{"formula": "monoclinic hafnium dioxide", "sg": "P2₁/c, #14", "case": "defect pair of a Si substitutional on Hf and a Hf vacancy (SiHf–VHf), charge -3, spin 1/2, about C1 symmetry, nucleus: Si with 4 O at 1.58 to 1.72 Å and 1 Hf at 2.84 Å, part of the defect, 3.41 Å from the atom with the most spin", "xc": "HSE06", "atomic spin population (Voronoi partitioning) [electrons]": 0.000}